optB88-vdW gives NaCl-type BaO (ε_biax = +2.4% in the (001) plane, all other strains zero) an energy relative to the unstrained cell of 12.63 meV/atom and a mean in-plane stress, positive in tension of 3.613 GPa.
PET-OMAD-S (machine-learned potential) gives Pb₃S₄SeSn₂ [R3m] (ε_biax = +1.6% in the (0001) plane, all other strains zero) an energy relative to the unstrained cell of 4.603 meV/atom and a mean in-plane stress, positive in tension of 1.773 GPa.
CHGNet 0.3.0 (machine-learned potential) gives B₂NiY [Amm2] (uniaxially strained by +1.5% along [100]) an energy relative to the unstrained cell of 1.198 meV/atom and a uniaxial stress, positive in tension of 1.948 GPa.
EAM (force field) gives AuCo₂Fe₂Ti [Imm2] ((001) biaxial strain, ε = -1%) an energy relative to the unstrained cell of 2.020 meV/atom and a mean in-plane stress, positive in tension of -2.490 GPa.
PBEsol predicts that O₇Si₂SrTi [Cmcm] (uniaxially strained by -0.75% along [001]) has an energy relative to the unstrained cell of 0.539 meV/atom and a uniaxial stress, positive in tension of -1.855 GPa.
r2SCAN gives wurtzite AlP [P6₃mc] ((0001) biaxial strain, ε = -0.8%) an energy relative to the unstrained cell of 1.686 meV/atom and a mean in-plane stress, positive in tension of -1.693 GPa.
r2SCAN gives Al2BP3 [Imm2] (+2.25% biaxial strain in the (001) plane) an energy relative to the unstrained cell of 9.730 meV/atom and a mean in-plane stress, positive in tension of 3.932 GPa.
r2SCAN+D3(BJ)-ATM predicts that zinc-blende TeZn (under +4.5% shear between [001] and [110]) has an energy relative to the unstrained cell of 6.103 meV/atom and a shear stress of 1.542 GPa.
r2SCAN predicts that Mg₂O₃Zn [P4/nmm] (uniaxially strained by +3% along [100], zero transverse strain) has an energy relative to the unstrained cell of 8.199 meV/atom and a uniaxial stress, positive in tension of 9.345 GPa.
rVV10 predicts that InSiTe₃ [P3̄1m] ((0001) biaxial strain, ε = +0.8%) has an energy relative to the unstrained cell of 1.054 meV/atom and a mean in-plane stress, positive in tension of 0.648 GPa.
HSE06 gives B2 AuMg [Pm3̄m] ((001) biaxial strain, ε = +0.75%) (remark: doubtful: the k-mesh, or the interpolation on it, may be too coarse) an energy relative to the unstrained cell of 0.485 meV/atom and a mean in-plane stress, positive in tension of 0.871 GPa.
MS0 gives γ-Si3N4 [Fd-3m] (+1.6% uniaxial strain along [001]) an energy relative to the unstrained cell of 3.106 meV/atom and a uniaxial stress, positive in tension of 7.235 GPa.
PBEsol gives AlBGa₂N₄ [P4̄2m] ((001) biaxial strain, ε = -0.75%) an energy relative to the unstrained cell of 1.247 meV/atom and a mean in-plane stress, positive in tension of -2.696 GPa.
r2SCAN gives GeLi₂RaSe₄ [I4̄2m] (ε_biax = +1.6% in the (001) plane, all other strains zero) an energy relative to the unstrained cell of 3.675 meV/atom and a mean in-plane stress, positive in tension of 1.305 GPa.
PET-OMat-S (machine-learned potential) predicts that CInTi₂ [P6₃/mmc] ((101̄0) biaxial strain, ε = +1.2%) has an energy relative to the unstrained cell of 3.476 meV/atom and a mean in-plane stress, positive in tension of 3.034 GPa.
r2SCAN predicts that tetragonal S₂Si [I4̄2d] (uniaxially strained by +1.5% along [110]) has an energy relative to the unstrained cell of 0.410 meV/atom and a uniaxial stress, positive in tension of 0.448 GPa.
r2SCAN gives CdSe₄Zn₃ [R3m] ((112̄0) biaxial strain, ε = -2.4%) an energy relative to the unstrained cell of 9.608 meV/atom and a mean in-plane stress, positive in tension of -2.658 GPa.
PET-MAD-S 1.6+D3(BJ) (machine-learned potential) gives Al₂GaP₃ [I4̄m2] (ε_biax = +2% in the (001) plane, all other strains zero) an energy relative to the unstrained cell of 8.932 meV/atom and a mean in-plane stress, positive in tension of 3.403 GPa.
rVV10 predicts that PtS₆Se₂Sn₃ [P3m1] (uniaxially strained by +1.2% along [112̄0]) has an energy relative to the unstrained cell of 1.066 meV/atom and a uniaxial stress, positive in tension of 1.193 GPa.
revTPSS gives BrF₂Rb [P6₃/mmc] (ε_biax = +2% in the (0001) plane, all other strains zero) an energy relative to the unstrained cell of -0.736 meV/atom and a mean in-plane stress, positive in tension of 0.520 GPa.
PET-MAD-S 1.6 (machine-learned potential) gives cristobalite-type NOP [I2₁2₁2₁] ((010) biaxial strain, ε = +1%) an energy relative to the unstrained cell of 1.633 meV/atom and a mean in-plane stress, positive in tension of 1.976 GPa.
PET-OMAD-S (machine-learned potential) predicts that AlGaS₂Se [Cm] (uniaxially strained by +1.2% along [010]) has an energy relative to the unstrained cell of 0.941 meV/atom and a uniaxial stress, positive in tension of 1.063 GPa.
MACE-MPA-0 (machine-learned potential) predicts that Al₃Bi₂GaP₂ [R3m] ((0001) biaxial strain, ε = +0.75%) has an energy relative to the unstrained cell of 0.829 meV/atom and a mean in-plane stress, positive in tension of 0.676 GPa.
r2SCAN gives Al₂MgO₄ spinel (uniaxially strained by -1.5% along [111]) an energy relative to the unstrained cell of 2.637 meV/atom and a uniaxial stress, positive in tension of -5.655 GPa.
PBEsol predicts that Cd4SSeTe2 [R3m] (+1% biaxial strain in the (0001) plane, other dimensions held) has an energy relative to the unstrained cell of 1.952 meV/atom and a mean in-plane stress, positive in tension of 1.018 GPa.
rVV10 gives Pb₃S₄Sn [Amm2] (ε_biax = +1.6% in the (001) plane, all other strains zero) an energy relative to the unstrained cell of 5.269 meV/atom and a mean in-plane stress, positive in tension of 1.908 GPa.
PET-MAD-S 1.6 (machine-learned potential) gives HfZrO4 [I-4m2] (+1.5% biaxial strain in the (001) plane, other dimensions held) an energy relative to the unstrained cell of 8.498 meV/atom and a mean in-plane stress, positive in tension of 6.172 GPa.
r2SCAN predicts that Al₂NP [P3m1] (ε_biax = +1% in the (0001) plane, all other strains zero) has an energy relative to the unstrained cell of 2.420 meV/atom and a mean in-plane stress, positive in tension of 2.668 GPa.
PBEsol gives MgO₃Zn₂ [I4̄m2] ((001) biaxial strain, ε = +1%) an energy relative to the unstrained cell of 0.561 meV/atom and a mean in-plane stress, positive in tension of 0.904 GPa.
r2SCAN predicts that Mg₃SSe₂ [Immm] ((001) biaxial strain, ε = +1%) has an energy relative to the unstrained cell of 1.802 meV/atom and a mean in-plane stress, positive in tension of 1.516 GPa.
PBEsol predicts that CuLaS₂ [P3m1] (under +2.25% shear between [0001] and [11̄00]) has an energy relative to the unstrained cell of 0.740 meV/atom and a shear stress of 0.491 GPa.
SevenNet-0+D3(BJ) (machine-learned potential) predicts that Ga₂MgSe₃Te [P1] (uniaxially strained by +1.5% along [010]) has an energy relative to the unstrained cell of 0.504 meV/atom and a uniaxial stress, positive in tension of 0.420 GPa.